| Formula | Symmetry | Theory | Surface energy per unit area [J/m2] |
|---|---|---|---|
| orthorhombic Ti2AlGe3 (0 0 1) | Amm2 | r2SCAN meta-GGA | 1.16 |